PBEsol + Landauer transport gives the Σ11 (113) twin boundary in B20 CoSi (remark: the same calculation in r2SCAN missed its lab check on pure metals' clean boundaries; sensitive to the cell, as the crystal has few channels; its magnetic state is unsure) a specific resistance of 33.2 fΩ m², a mean electron reflection probability of 71.5 % and a G/A (Landauer) of 0.02150 ×10¹⁵ S/m².